Task: estimate the HSE06 ΔSCF on r2SCAN+rVV10 geometries result for a C atom (in C2H6Al; bonded to 3 H and Al) of reacted AlMe2Cl (split into C2H6Al (on Al and F) and Cl (on Al)) on partially F-terminated AlN(0001) (three F to every four top Al atoms) (adsorbed at a surface density of 1.00 × 10¹⁴ per cm²) (remark: its lab check passed, but had no case like this; the slab has an unscreened polarization field; the slab's own field lowers the top's lines by roughly 0.55 eV against the substrate's; other products may be lower).
Answer: C 1s XPS binding energy referred to the vacuum level of the surface before adsorption and calibrated to a single measured peak 289.73 eV

Q: What does r2SCAN ΔSCF on r2SCAN+rVV10 geometries give for a C atom (in C5MoO5; bonded to O and Mo; C-O 1.15 Å, C-Mo 1.97 Å) of the adsorbed product of the step Mo(CO)6 → Mo(CO)5* + CO on Si₃N₄(0001) (β phase, NH₂: 6.0 nm⁻², NH: 6.0 nm⁻²) (adsorbed at a surface density of 0.67 × 10¹⁴ per cm²) (remark: its lab check passed, but had no case like this; the product may have lower forms)?
A: The C 1s XPS binding energy referred to the vacuum level of the surface before adsorption and calibrated to a single measured peak is 290.39 eV.

Task: estimate the HSE06 ΔSCF on r2SCAN+rVV10 geometries result for a C atom (in C6H19AlN3; bonded to 3 H and N; C-N 1.45 Å; one of 4 alike) of reacted Al(NMe2)3 (turned into C6H19AlN3 (with H from the slab, on Al and O)) on amorphous Al₂O₃ surface with OH at an areal density of 7.2 nm⁻² (adsorbed at a surface density of 0.90 × 10¹⁴ per cm²) (remark: its lab check passed, but had no case like this; one small patch, and a learned potential made the glass; the surface is metastable, as it has a lower form; other products may be lower).
Answer: C 1s XPS binding energy referred to the vacuum level of the surface before adsorption and calibrated to a single measured peak 291.25 eV

Task: estimate the r2SCAN ΔSCF on r2SCAN+rVV10 geometries result for a C atom (bonded to 3 H and Si; one of 3 alike) of gaseous (dimethylamino)trimethylsilane (SiMe3(NMe2)) (free molecule).
Answer: carbon 1s ionisation energy referred to the vacuum level and calibrated against one measured line 289.70 eV, carbon 1s core-electron binding energy shift (ΔCEBE) from C bonded to 4 H in gaseous CH₄ -1.14 eV, C 1s XPS shift due to initial-state effects, relative to C with 4 bonded H neighbors in CH₄ vapor -0.24 eV and final-state contribution to the C 1s core-level shift relative to C bonded to 4 H in gas-phase CH₄ -0.90 eV

Task: estimate the RPBE ΔSCF on r2SCAN+rVV10 geometries result for a C atom (in CO; bonded to O, and to 3 Rh of the surface; one of 2 alike) of reacted Mo(CO)6 (split into C4MoO4 (on Rh) and 2 × CO (on Rh)) on bare Rh(111) (coverage 1.01 per nm²) (remark: its lab check passed, but had no case like this; other products may be lower).
Answer: carbon 1s electron binding energy below the Fermi level after calibration against a single experimental peak 285.19 eV

Q: What does r2SCAN ΔSCF on r2SCAN+rVV10 geometries give for a C atom (in a molecule with no bond to the surface; bonded to 3 H and C; one of 2 alike) of intact adsorbed SiMe3(NEt2) on amorphous SiO₂ surface with OH at an areal density of 4.1 nm⁻² (adsorbed at a surface density of 0.69 × 10¹⁴ per cm²) (remark: its lab check passed, but had no case like this; one small patch, and a learned potential made the glass; the surface is metastable, as it has a lower form; at best metastable, as a reacted form is lower)?
A: The C 1s XPS binding energy referred to the vacuum level of the surface before adsorption and calibrated to a single measured peak is 290.72 eV.

Q: What does HSE06 ΔSCF on r2SCAN+rVV10 geometries give for a C atom (bonded to 3 H and Si; one of 3 alike) of intact adsorbed trimethyl(pyrrolidino)silane on amorphous HfO₂ surface with OH at an areal density of 6.7 nm⁻² (adsorbed at a surface density of 0.84 × 10¹⁴ per cm²) (remark: its lab check passed, but had no case like this; one small patch, and a learned potential made the glass)?
A: The C 1s XPS binding energy referred to the vacuum level of the surface before adsorption and calibrated to a single measured peak is 289.11 eV.

Task: estimate the HSE06 ΔSCF on r2SCAN+rVV10 geometries result for a C atom (bonded to 3 H and Ga) of gaseous methylgallium (GaMe) (free molecule) (remark: its lab check passed, but lacked some of these elements).
Answer: carbon 1s ionisation energy referred to the vacuum level and calibrated against one measured line 289.28 eV and carbon 1s core-electron binding energy shift (ΔCEBE) from C bonded to 4 H in gaseous CH₄ -1.56 eV

Q: What does r2SCAN ΔSCF on r2SCAN+rVV10 geometries give for a C atom (in CH3; bonded to 3 H, and to Si of the surface) of reacted AlMe3 (split into C2H6Al (on Ge) and CH3 (on Si)) on H-terminated Si₀.₅Ge₀.₅(100)-(2×1) (one H per dimer atom) (adsorbed at a surface density of 0.82 × 10¹⁴ per cm²) (remark: its lab check passed, but had no case like this; one random arrangement of the alloy; other products may be lower)?
A: The C 1s XPS binding energy referred to the vacuum level of the surface before adsorption and calibrated to a single measured peak is 288.84 eV.

Task: estimate the PBEsol ΔSCF on r2SCAN+rVV10 geometries result for a C atom (in C5H16NSi2; bonded to 3 H and Si; one of 5 alike) of reacted SiMe3(NHSiMe3) (split into C5H16NSi2 (on W) and CH3 (on W)) on bare W(110) (coverage 0.88 per nm²) (remark: its lab check passed, but had no case like this; other products may be lower).
Answer: carbon 1s electron binding energy below the Fermi level after calibration against a single experimental peak 283.92 eV

Task: estimate the RPBE ΔSCF on r2SCAN+rVV10 geometries result for a C atom (bonded to 2 O and C, and to Si of the surface) of intact adsorbed CF3COOH on clean (001)-oriented C54 TiSi₂ surface (adsorbed at a surface density of 0.64 × 10¹⁴ per cm²) (remark: its lab check passed, but had no case like this; the thin slab distorts; the surface is metastable, as it has a lower form).
Answer: carbon 1s electron binding energy below the Fermi level after calibration against a single experimental peak 287.58 eV

Task: estimate the PBEsol ΔSCF on r2SCAN+rVV10 geometries result for a C atom (bonded to 3 H and O) of gaseous methoxo(methyl)bis(methylcyclopentadienyl)hafnium (Hf(MeCp)2Me(OMe)) (isolated molecule) (remark: its lab check passed, but lacked some of these elements).
Answer: carbon 1s ionisation energy referred to the vacuum level and calibrated against one measured line 291.71 eV and carbon 1s core-electron binding energy shift (ΔCEBE) from C bonded to 4 H in gaseous CH₄ 0.87 eV

Q: What does r2SCAN ΔSCF on r2SCAN+rVV10 geometries give for a C atom (bonded to H, 2 C and Ru; C-C 1.42 to 1.43 Å, C-Ru 2.13 Å; one of 2 alike) of gaseous (benzene)(1,3-cyclohexadiene)ruthenium (Ru(C6H6)(chd)) (free molecule) (remark: its lab check passed, but lacked some of these elements)?
A: The carbon 1s ionisation energy referred to the vacuum level and calibrated against one measured line is 289.69 eV, the carbon 1s core-electron binding energy shift (ΔCEBE) from C bonded to 4 H in gaseous CH₄ is -1.15 eV, the C 1s XPS shift due to initial-state effects, relative to C with 4 bonded H neighbors in CH₄ vapor is 0.61 eV and the final-state contribution to the C 1s core-level shift relative to C bonded to 4 H in gas-phase CH₄ is -1.76 eV.

Task: estimate the PBEsol ΔSCF on r2SCAN+rVV10 geometries result for a C atom (bonded to N and 2 C) of intact adsorbed aniline on clean Co(0001) (adsorbed at a surface density of 1.19 × 10¹⁴ per cm²) (remark: its lab check passed, but had no case like this).
Answer: carbon 1s electron binding energy below the Fermi level after calibration against a single experimental peak 285.91 eV

Task: estimate the r2SCAN ΔSCF on r2SCAN+rVV10 geometries result for a C atom (bonded to 3 H and In; one of 3 alike) of gaseous trimethylindium (InMe3) (isolated molecule) (remark: its lab check passed, but lacked some of these elements).
Answer: carbon 1s ionisation energy referred to the vacuum level and calibrated against one measured line 289.35 eV, carbon 1s core-electron binding energy shift (ΔCEBE) from C bonded to 4 H in gaseous CH₄ -1.49 eV, C 1s XPS shift due to initial-state effects, relative to C with 4 bonded H neighbors in CH₄ vapor -0.14 eV and final-state contribution to the C 1s core-level shift relative to C bonded to 4 H in gas-phase CH₄ -1.35 eV

Q: What does r2SCAN ΔSCF on r2SCAN+rVV10 geometries give for a C atom (bonded to 3 H and Si; one of 2 alike) of gaseous dimethoxydimethylsilane (SiMe2(OMe)2) (free molecule)?
A: The carbon 1s ionisation energy referred to the vacuum level and calibrated against one measured line is 289.92 eV, the carbon 1s core-electron binding energy shift (ΔCEBE) from C bonded to 4 H in gaseous CH₄ is -0.92 eV, the C 1s XPS shift due to initial-state effects, relative to C with 4 bonded H neighbors in CH₄ vapor is -0.15 eV and the final-state contribution to the C 1s core-level shift relative to C bonded to 4 H in gas-phase CH₄ is -0.77 eV.

Task: estimate the PBEsol ΔSCF on r2SCAN+rVV10 geometries result for a C atom (bonded to 3 H and Al) of gaseous dichloro(methyl)aluminium (AlMeCl2) (free molecule) (remark: its lab check passed, but lacked some of these elements).
Answer: carbon 1s ionisation energy referred to the vacuum level and calibrated against one measured line 290.47 eV and carbon 1s core-electron binding energy shift (ΔCEBE) from C bonded to 4 H in gaseous CH₄ -0.37 eV

Task: estimate the PBEsol ΔSCF on r2SCAN+rVV10 geometries result for a C atom (bonded to 3 H and Al, and to Cu of the surface) of intact adsorbed AlMe3 on clean Cu(111) (adsorbed at a surface density of 1.14 × 10¹⁴ per cm²) (remark: its lab check passed, but had no case like this).
Answer: carbon 1s electron binding energy below the Fermi level after calibration against a single experimental peak 283.51 eV

Q: What does PBEsol ΔSCF on r2SCAN+rVV10 geometries give for a C atom (in C6H18N3Si; bonded to 3 H and N; one of 6 alike) of reacted SiH(NMe2)3 (split into C6H18N3Si (on Ru) and H (on Ru)) on bare RuAl (110) substrate (adsorbed at a surface density of 1.00 × 10¹⁴ per cm²) (remark: its lab check passed, but had no case like this; other products may be lower; the hole is probably overscreened in this small cell; a charge-transfer final state, so the main line may lie higher)?
A: The carbon 1s electron binding energy below the Fermi level after calibration against a single experimental peak is 285.85 eV.

Task: estimate the PBEsol ΔSCF on r2SCAN+rVV10 geometries result for a C atom (in C10H14IrO4; bonded to O and 2 C; one of 4 alike) of the adsorbed product of the step Si-H* + Ir(acac)3 → Si-Ir(acac)2* + Hacac on Si(100)-(2×1), with one H on each dimer atom (coverage 0.85 per nm²) (remark: its lab check passed, but had no case like this; the product may have lower forms; less sure, as electrons probably drifted into a level that the hole pulls down).
Answer: C 1s XPS binding energy referred to the vacuum level of the surface before adsorption and calibrated to a single measured peak 291.28 eV

Task: estimate the r2SCAN ΔSCF on r2SCAN+rVV10 geometries result for a C atom (bonded to 3 H and C) of intact adsorbed BuOH on Ru(0001)-(2×2) with 0.25 ML of O in hcp sites (adsorbed at a surface density of 0.99 × 10¹⁴ per cm²) (remark: its lab check passed, but had no case like this; the hole is probably overscreened in this small cell).
Answer: carbon 1s electron binding energy below the Fermi level after calibration against a single experimental peak 284.47 eV

Task: estimate the HSE06 ΔSCF on r2SCAN+rVV10 geometries result for a C atom (bonded to 3 H and C; one of 6 alike) of gaseous triisopropylgallium (Ga(iPr)3) (free molecule) (remark: its lab check passed, but lacked some of these elements).
Answer: carbon 1s ionisation energy referred to the vacuum level and calibrated against one measured line 290.17 eV and carbon 1s core-electron binding energy shift (ΔCEBE) from C bonded to 4 H in gaseous CH₄ -0.67 eV

Task: estimate the r2SCAN ΔSCF on r2SCAN+rVV10 geometries result for a C atom (bonded to 2 H, N and C; one of 4 alike) of gaseous bis(diethylamino)silane (SiH2(NEt2)2) (isolated molecule).
Answer: carbon 1s ionisation energy referred to the vacuum level and calibrated against one measured line 291.14 eV, carbon 1s core-electron binding energy shift (ΔCEBE) from C bonded to 4 H in gaseous CH₄ 0.30 eV, C 1s XPS shift due to initial-state effects, relative to C with 4 bonded H neighbors in CH₄ vapor 1.24 eV and final-state contribution to the C 1s core-level shift relative to C bonded to 4 H in gas-phase CH₄ -0.94 eV

Q: What does PBEsol ΔSCF on r2SCAN+rVV10 geometries give for a C atom (in CH3; bonded to 3 H, and to Si of the surface) of reacted AlMe2(OiPr) (split into C4H10AlO (on Ni and Si) and CH3 (on Si)) on bare NiSi(010), in the setting Pnma, whose b is the shortest axis (coverage 0.44 per nm²) (remark: its lab check passed, but had no case like this; the thin slab distorts; the surface is metastable, as it has a lower form; other products may be lower)?
A: The carbon 1s electron binding energy below the Fermi level after calibration against a single experimental peak is 283.66 eV.

Q: What does RPBE ΔSCF on r2SCAN+rVV10 geometries give for a C atom (in C8H10O2Ru; bonded to O and Ru) of reacted tricarbonyl(2,3-dimethylbutadiene)ruthenium (split into C8H10O2Ru (on Mo and O) and CO (on Mo)) on (110) surface of molybdenum with a 2×1 superstructure of oxygen in threefold hollows at half-monolayer coverage (adsorbed at a surface density of 0.89 × 10¹⁴ per cm²) (remark: its lab check passed, but had no case like this; other products may be lower)?
A: The carbon 1s electron binding energy below the Fermi level after calibration against a single experimental peak is 286.26 eV.

Q: What does RPBE ΔSCF on r2SCAN+rVV10 geometries give for a C atom (in CH3Zn; bonded to 3 H and Zn) of reacted ZnMe2 (split into CH3Zn (on Al and Ni) and CH3 (on Al and Ni)) on bare NiAl (110) substrate (adsorbed at a surface density of 1.08 × 10¹⁴ per cm²) (remark: its lab check passed, but had no case like this; other products may be lower; the hole is probably overscreened in this small cell)?
A: The carbon 1s electron binding energy below the Fermi level after calibration against a single experimental peak is 283.30 eV.

Task: estimate the r2SCAN ΔSCF on r2SCAN+rVV10 geometries result for a C atom (in C2H5; bonded to 2 H and C, and to Ga of the surface) of reacted AlEt3 (split into C4H10Al (on O) and C2H5 (on Ga)) on bare amorphous InGaZnO4 (coverage 0.86 per nm²) (remark: its lab check passed, but had no case like this; one small patch, and a learned potential made the glass; other products may be lower).
Answer: C 1s XPS binding energy referred to the vacuum level of the surface before adsorption and calibrated to a single measured peak 289.73 eV

Q: What does PBEsol ΔSCF on r2SCAN+rVV10 geometries give for a C atom (bonded to 2 H, C and S) of intact adsorbed BuSH on bare TiN(100) (coverage 0.86 per nm²) (remark: its lab check passed, but had no case like this; the hole is probably overscreened in this small cell)?
A: The carbon 1s electron binding energy below the Fermi level after calibration against a single experimental peak is 286.39 eV.

Task: estimate the r2SCAN ΔSCF on r2SCAN+rVV10 geometries result for a C atom (bonded to 3 F and C; C-F 1.32 to 1.35 Å, C-C 1.54 Å) of gaseous hexafluoroacetylacetone (enol) (Hhfac) (isolated molecule).
Answer: carbon 1s ionisation energy referred to the vacuum level and calibrated against one measured line 298.76 eV, carbon 1s core-electron binding energy shift (ΔCEBE) from C bonded to 4 H in gaseous CH₄ 7.92 eV, C 1s XPS shift due to initial-state effects, relative to C with 4 bonded H neighbors in CH₄ vapor 8.19 eV and final-state contribution to the C 1s core-level shift relative to C bonded to 4 H in gas-phase CH₄ -0.27 eV

Task: estimate the r2SCAN ΔSCF on r2SCAN+rVV10 geometries result for a C atom (bonded to H and 2 C; C-C 1.35 to 1.46 Å; the higher in binding energy of 2 such) of gaseous 1-methylcyclopentadiene (MeCpH) (free molecule).
Answer: carbon 1s ionisation energy referred to the vacuum level and calibrated against one measured line 290.12 eV, carbon 1s core-electron binding energy shift (ΔCEBE) from C bonded to 4 H in gaseous CH₄ -0.72 eV, C 1s XPS shift due to initial-state effects, relative to C with 4 bonded H neighbors in CH₄ vapor 0.41 eV and final-state contribution to the C 1s core-level shift relative to C bonded to 4 H in gas-phase CH₄ -1.13 eV

Q: What does PBEsol ΔSCF on r2SCAN+rVV10 geometries give for a C atom (in C2H5S; bonded to 2 H, C and S) of the adsorbed product of the step OH* + EtSH → SEt* + H2O on hydroxylated (001) surface of anatase TiO₂ with 4.7 terminal OH groups per nm² (adsorbed at a surface density of 0.78 × 10¹⁴ per cm²) (remark: its lab check passed, but had no case like this; the real surface's full reconstruction is left out; the product may have lower forms)?
A: The C 1s XPS binding energy referred to the vacuum level of the surface before adsorption and calibrated to a single measured peak is 290.34 eV.

Q: What does r2SCAN ΔSCF on r2SCAN+rVV10 geometries give for a C atom (bonded to H, 2 C and Ru; one of 9 alike) of intact adsorbed RuCp2 on O-covered Ir(111) (0.25 ML, fcc sites, 2×2) (adsorbed at a surface density of 0.98 × 10¹⁴ per cm²) (remark: its lab check passed, but had no case like this; partly dissociated, with a bond stretched by over 18%; the hole is probably overscreened in this small cell)?
A: The carbon 1s electron binding energy below the Fermi level after calibration against a single experimental peak is 285.17 eV.